With PET-OMAD-S (machine-learned potential), we obtain for a neutral In vacancy in ZrAuInSn in Pmmm (32-atom cell, from the pure elements) a formation energy of 0.74 eV.
Calculations on the V₂Mo₃Cr₄ (10-10) surface in P-3m1 (7.3 Å film) with HSE06 yield a WF of 4.10 eV.
Calculations on the (010) surface of Sr2PbSnO6 in P21/c (8.8 Å film) with HISS yield an E_vac − E_VBM of 7.43 eV.
Calculations on a two-dimensional (2D) nanosheet of InSbS₂Se in P2₁/m (2 layers) with PBEsol+D3 yield an E_vac − E_VBM of 5.50 eV.
With PBEsol, we obtain for Sr₂Mg₆Sn₃ in P-62m a formation energy of -0.35 eV/atom.
With HISS, we obtain for the Ti₂AlC (11-20) surface in R3m (9.1 Å film) (remark: doubtful: it includes the strain energy of another functional's geometry) a surface energy σ of 2.70 J m⁻².
With PBEsol, we obtain for In₅NAs₃Sb in Cm an a-axis length of 7.293 Å, a length of lattice vector b of 4.192 Å, a length of lattice vector c of 17.61 Å, a density of 5.823 g cm⁻³, a mean distance to the closest neighbouring atom of 2.510 Å and an avg. distance from As to its 4 NNs of 2.610 Å.
With PBEsol, we obtain for a substitutional arsenic atom in hcp cobalt (1 in 36) a substitutional energy of -0.34 eV.
Calculations on TaNbB₂ in P4/mmm with r2SCAN yield a density of 10.11 g cm⁻³, a mean distance to the closest neighbouring atom of 2.298 Å, an avg. distance from Ta to its 6 NNs of 2.298 Å and an avg. distance from Nb to its 6 NNs of 2.298 Å.
Calculations on iodine at the tellurium position (site 1 of 3) in TiPt₂Se₃Te₃ in P3m1 (1 in 12) with BEEF-vdW (remark: doubtful: it includes the strain energy of another functional's geometry) yield a substitutional energy of 0.37 eV.
With r2SCAN, we obtain for Cl substituting for O in PuO2 in Fm-3m (1 in 16) (remark: doubtful: it includes the strain energy of another functional's geometry) a substitutional energy of 4.08 eV.
Calculations on the HfCuGe₂ (100) surface in P4/nmm (7.5 Å film) with vdW-DF3-opt1 yield a WF of 4.58 eV.
With GW (G0W0 from r2SCAN), we obtain for neutral molybdenum on the tungsten site (site 1 of 2) in W₂MoTe₆ in P3m1 (36-atom cell) a theoretical maximum gap around the Fermi energy of 1.248 eV and a theoretical HOMO-LUMO gap of 1.248 eV.
Calculations on Zr2PtNiGe4 in Pm with PBEsol yield an a-axis length of 5.626 Å, a length of lattice vector b of 3.797 Å, a length of lattice vector c of 6.371 Å, a density of 8.868 g cm⁻³, a mean distance to the closest neighbouring atom of 2.501 Å and an avg. distance from Pt to its 6 NNs of 2.527 Å.
Calculations on a neutral Ba vacancy in BaCuSnSb in P21/m (32-atom cell) with r2SCAN yield a mean outward NN displacement Δr around the defect of -0.041 Å and a largest host-atom relaxation distance of 0.129 Å.
Calculations on nitrogen at the selenium position (site 3 of 4) in 6R-tantalum diselenide in R3m (1 in 16) with HISS yield a density of states N(E) averaged over approximately EF ± 0.4 eV of 0.433 states/eV per atom.
With r2SCAN, we obtain for neutral silicon on the carbon site (site 3 of 3) in Si₃C in R3 (48-atom cell) a theoretical maximum gap around the Fermi energy of 0.630 eV and a theoretical HOMO-LUMO gap of 0.630 eV.
With PBEsol, we obtain for titanium at the iridium position in IrGe₄ in P3₁21 (1 in 6) a density of states N(E) averaged over approximately EF ± 0.4 eV of 0.365 states/eV per atom.
With PBEsol, we obtain for a neutral vacancy on the iridium sublattice in Y₂IrNiB₂N₂ in P-4m2 (32-atom cell) a density of states N(E) averaged over approximately EF ± 0.4 eV of 0.302 states/eV per atom.
With HSE06, we obtain for phosphorus at the oxygen position in Cs₄RhO₄ in C2/m (1 in 16) a theoretical maximum gap around the Fermi energy of 1.416 eV, a theoretical HOMO-LUMO gap of 1.416 eV, a net spin magnetic moment per cell of 9 Bohr magnetons and a maximum site-projected spin moment of 1.532 Bohr magnetons.
Calculations on the (110) surface of In2AsBi in I-42d (4.6 Å film) with HSE06 yield an electron affinity of 3.36 eV.
Calculations on Cu7Al3 in C2/m with r2SCAN yield an a-axis length of 13.24 Å, a length of lattice vector b of 3.757 Å, a length of lattice vector c of 5.116 Å, a density of 7.129 g cm⁻³, a mean distance to the closest neighbouring atom of 2.531 Å and an angle between the a and c axes of the conventional cell of 105.8 °.
Calculations on the YNbN₂O (010) surface in Pmc2₁ (18.5 Å film) with r2SCAN yield a surface energy σ of 0.97 J m⁻².
Calculations on copper at the silver position in AuAg₂Sn in P4/mmm (1 in 16) with r2SCAN yield a density of states N(E) averaged over approximately EF ± 0.4 eV of 0.294 states/eV per atom.